Calculated properties

According to r²SCAN, TiV2Si [F-43m] has a computed energy band gap of 0.00 eV.